First-principles data

When RbAcW2O8 (C2/m) is calculated with DFT (r2SCAN), the distance to the next valence band is 0.07 eV. We ran DFT (r2SCAN) on LiLuNiSn (F-43m, cubic) and found that its distance to the next valence band is 0.36 eV. When Rb2Ag2MgBr6 (C2/m, monoclinic) is calculated with r2SCAN+rVV10, the distance to the next valence band is 0.01 eV. We ran DFT (r2SCAN) on Ba2YF7 (C2/c, monoclinic) and found that its distance to the next valence band is 0.00 eV. When C18H13NO4 (P-1, triclinic) is calculated with r2SCAN+rVV10, the distance to the next valence band is 0.01 eV. We ran r2SCAN+rVV10 on C8H16N2O4 (P21/c, monoclinic) and found that its distance to the next valence band is 0.00 eV. We ran r2SCAN+rVV10 on K8HBr3Cl4 (R-3m, rhombohedral) and found that its distance to the next valence band is 1.61 eV. When C4H14Br4N2Sn (P21/c) is calculated with r2SCAN+rVV10, the distance to the next valence band is 0.00 eV. We ran r2SCAN+rVV10 on Rb2PbS2 (P21/c) and found that its distance to the next valence band is 0.26 eV. When Dy3Si2O6Cl5 (C2/m) is calculated with DFT (r2SCAN), the distance to the next valence band is 0.01 eV. When C32H40N2S2 (P-1, triclinic) is calculated with r2SCAN+rVV10, the distance to the next valence band is 1.06 eV. We ran r2SCAN+rVV10 on CsRb(SH)2 (Pm, monoclinic) and found that its distance to the next valence band is 0.02 eV. We ran DFT (r2SCAN) on CuIn2PS2 (I-4m2, tetragonal) and found that its distance to the next valence band is 0.00 eV. We ran r2SCAN+rVV10 on CsAsCl6 (C2/c, monoclinic) and found that its distance to the next valence band is 0.02 eV. When Ag2CuBr3 (P3m1, trigonal) is calculated with r2SCAN+rVV10, the distance to the next valence band is 0.00 eV. When TaFeAs (F-43m, cubic) is calculated with DFT (r2SCAN), the distance to the next valence band is 0.00 eV. We ran DFT (r2SCAN) on lithium magnesium alanate (P21/c, monoclinic) and found that its distance to the next valence band is 0.00 eV. When K5In3F14 (P4/mnc) is calculated with DFT (r2SCAN), the distance to the next valence band is 0.00 eV. When AuSb(PO4)2 (C2/m, monoclinic) is calculated with DFT (r2SCAN), the distance to the next valence band is 0.02 eV. We ran DFT (r2SCAN) on Li5NCl2 (R-3m) and found that its distance to the next valence band is 0.00 eV. We ran r2SCAN+rVV10 on Na2AsTe2 (P212121) and found that its distance to the next valence band is 0.00 eV. When Ca5Ga2As6 (Pbam, orthorhombic) is calculated with DFT (r2SCAN), the distance to the next valence band is 0.00 eV. When cubic pyrochlore calcium pyroniobate is calculated with DFT (r2SCAN), the distance to the next valence band is 0.00 eV. When C20H14ClNO4 (P-1, triclinic) is calculated with r2SCAN+rVV10, the distance to the next valence band is 0.16 eV.